First-principles data

compound; symmetry; case; functional; average electron effective mass [m_e]; lab value
antifluorite Mg2Sn; Fm-3m; at 6 GPa; r2SCAN; 0.23; Mg2Sn (antifluorite, Fm-3m) at ambient pressure: electron mass 0.37 m_e (density-of-states)